DFT results

| crystal | symmetry | theory | number of 4d electrons per yttrium atom in filled states | centroid of the occupied Y 4d PDOS (E$_{F}$ = 0) [eV] | number of 5d electrons per platinum atom in filled states | centroid of the occupied Pt 5d PDOS (E$_{F}$ = 0) [eV] | number of 3p electrons per aluminum atom in filled states | centroid of the occupied Al 3p PDOS (E$_{F}$ = 0) [eV] |
|---|---|---|---|---|---|---|---|---|
| Y$_{2}$Pt$_{4}$Al$_{3}$Ge | P$\bar{4}$m2 | r²SCAN | 2.0 | -2.72 | 9.0 | -4.15 | 2.2 | -3.66 |